Calculated properties

Compound; Space group; Method; Magnetic moment [μ_B/atom]
AuTeBr8; P-1; r²SCAN+D4; 0.0
N6Na4O; Cmce, orthorhombic; r2SCAN meta-GGA; 0.0
C5H8N2BrCl; Cmcm, orthorhombic; r²SCAN+D4; 0.0
Br2S2TcTi; Imm2, orthorhombic; r²SCAN+rVV10; 0.0
CaKNaSn; P-3m1, trigonal; r2SCAN meta-GGA; 0.0
GaNbO4; C2/m, monoclinic; DFT (PBE); 0.0
Ca6Hg2Mg; P-62m, hexagonal; r2SCAN meta-GGA; 0.0
F2Pd; I4_1/amd, tetragonal; HSE06 hybrid DFT; 0.0
Br8Cd3La2O2; P-3m1, trigonal; r²SCAN+D4; 0.0
Co3Np2Si; P6_3/mmc, hexagonal; r2SCAN meta-GGA; 0.0
I2O7Ti; Cmc2_1, orthorhombic; r²SCAN+rVV10; 0.0
TlAuTe; P63/mmc; r²SCAN+rVV10; 0.0